ordered Ca0.8Ba0.2Te (I4/mmm) / DFT-PBEsol (remark: doubtful) / static dielectric constant: 14.2